MgHgZnCdTe4 (Cm) by r2SCAN → me* 0.10 mₑ
MgCdGe2BiAs3 (P1) by HSE06 (remark: doubtful: it includes the strain energy of another functional's geometry) → E_mix (ref. MgCdGe2As4 and MgCdGe2Bi4, both I-4) 21.78 meV per atom
LaZrAs (P4/nmm) by PET-MAD-S 1.6 (machine-learned potential) → K0 63 GPa
Cs2Pb2I2Cl3Br (Amm2) by PBEsol (remark: doubtful: the cell and its end members may not have kept one structure) → E_mix (ref. Cs2Pb2Cl5Br and Cs2Pb2I5Br, both Amm2) 6.627 meV per atom
CaZn4 (I4/mmm) by HSE06 → volume 19.5 Å^3/atom
Ag2PbBr4 (C2/m), +1.5% (010) biaxial strain by MACE-MPA-0 (machine-learned potential) → volume 35.7 Å^3/atom
Sn3Pb3Si4Ge2 (Cm) by MACE-MPA-0 (machine-learned potential) → isotropic aggregate VS 1.563 km s⁻¹, Debye temperature from elastic constants 170.1 K
ScLa2Y (I-4m2) by HSE06 → volume 33.8 Å^3/atom